Simulation summary

Hf$_5$BN$_4$ in I4/m, dilute Ge solute by PBEsol => enthalpy of solution of Ge substituting for N 2.17 eV, enthalpy of solution of Ge substituting for N at the solubility limit 3.90 eV, Ge_N defect relaxation volume ΔV$_{rel}$ 14.9 Å3
ZrZnGe2 in P4/nmm by r2SCAN => volume 17.2 Å^3/atom
Ba3Nb4O12 in Im-3m by r²SCAN+rVV10 => net magnetization 0.00 μB/atom
SrZn in Pnma by r2SCAN => volume 31.4 Å^3/atom
Ni3Si4 in C2/m by r2SCAN => ΔH$_f$ -0.36 eV/atom
hR24-WB3 in R-3m by r²SCAN+rVV10 => shear modulus 256 GPa, Young modulus 600 GPa
Ag$_2$CdIn$_2$Sn in Fmm2 by r²SCAN+rVV10 => theoretical density 8.60 g/cc, ΔE vs. competing phases 48 meV per atom, cohesive energy 2.74 eV/atom, N(E$_F$) 0.38 per eV per atom
Pb$_{15}$NbTe$_{24}$ in P1 by r²SCAN+rVV10 => ΔH$_f$ -0.29 eV/atom
BiSc$_3$Te$_2$ in Cmcm by r²SCAN+rVV10 => net magnetization 0.00 μB/atom
KAg$_2$SbS$_4$ in I-42m by HSEsol => computed band gap 1.50 eV
Y$_2$Sc$_3$Pd$_4$Si$_6$ in Immm by r2SCAN => ΔH$_f$ -0.96 eV/atom
Co$_7$Pt$_3$ in C2/m by r²SCAN+rVV10 => net magnetization 1.50 μB/atom
Ti$_2$W in P-3m1 by PBEsol => net magnetization 0.00 μB/atom
MnCuGa in Imma by r2SCAN => B$_0$ 112 GPa
ZrTiS$_6$ in Pm by HSE06+D3 => computed band gap 1.45 eV
YCu$_{11}$Al in C2/m by r2SCAN => volume 13.1 Å^3/atom
V$_2$RuOs in Fm-3m, (221) slab by r2SCAN => work function φ 4.17 eV
Sc$_5$SnTe$_5$ in C2/m, (010) slab by RPBE => H adsorption energy (RPBE) 0.43 eV
Cs$_2$Se$_2$ in Immm by HSE06 with spin-orbit coupling => computed band gap 2.22 eV
Fe$_3$Pd in Fm-3m, oxygen at an interstitial site (O$_\text{i}$) by r2SCAN => lattice volume expansion due to a single oxygen interstitial 10.6 Å3, change in total magnetization of the cell upon insertion of one O atom -0.13 μ_B
Al$_7$C$_3$N$_3$ in P6$_3$mc, oxygen at an interstitial site (O$_\text{i}$) by r2SCAN => binding energy of a single interstitial O atom 3.28 eV, lattice volume expansion due to a single oxygen interstitial 4.6 Å3, change in total magnetization of the cell upon insertion of one O atom 0.00 μ_B
NbPdGe in Pnma, (001) slab by r2SCAN => γ$_{surf}$ 1.98 J/m^2
Bi$_2$GeTe$_4$ in R-3m, start: r²SCAN by G₀W₀@r²SCAN => smallest vertical quasi-particle gap at the G₀W₀ level with an r²SCAN reference 0.74 eV, difference between the direct and fundamental band gaps (G0W0 from r2SCAN) 0.00 eV [lab value: band gap = 0.2 eV (0 K)]
CdZn3Te4 in I-42m by r²SCAN+rVV10 => volume 29.6 Å^3/atom
NiGeSb in Pbca, (100) slab, nonmagnetic calculation by r2SCAN => γ$_{surf}$ 0.97 J/m^2
ZnHfO3 in R-3c by PBE0 => computed band gap 5.94 eV
Sc$_2$GeTe$_4$ in C2/m by derived from HSE06, and from the study of doping limits (r²SCAN, against HSE06's band edges) => separation of the n-type and p-type Fermi-level pinning energies -0.20 eV
CeRu3B2 in P6/mmm by RPBE => N adsorption energy (RPBE) -1.06 eV
ScCuIn$_2$ in Cmcm by r²SCAN+rVV10 => B$_0$ 89 GPa
RbNdS$_2$ in R-3m by r²SCAN+rVV10 => theoretical density 4.20 g/cc, ΔE vs. competing phases -161 meV per atom
Li$_5$Mn$_2$Fe$_3$O$_{10}$ in P-1 by r²SCAN+U => shear modulus 76 GPa, Young modulus 191 GPa
Cu2CdSiTe3Se in Cm by HSE06 => computed band gap 1.23 eV